Crystal  Space group  System  Functional  Atomic volume [Å³ per atom]
tetragonal Ir1 Ta1 Ti2  P4_2/mmc  -  r2SCAN+rVV10+SOC  15.9
trigonal Ag2 Al4 Cu1 Ir1  P3m1  +1.6% [11-20] uniaxial strain  DFT (PBEsol)  15.6
monoclinic In1 Li2 S3 Se1 Y1  Pm  -  DFT (r2SCAN)  20.3
KMg4SbBi2  P4/mmm  +2.4% uniaxial strain along [001]  LAK  32.9